Computed values

CdHg3S2Te2 in Amm2 was studied in DFT-HSE06 (remark: doubtful: the gap is so narrow that the bands may be inverted), where its average electron effective mass equals 0.03 m_0. Within EV93, anti-Ruddlesden–Popper Ca₄Bi₂O is found to have an average electron effective mass of 0.22 m_0.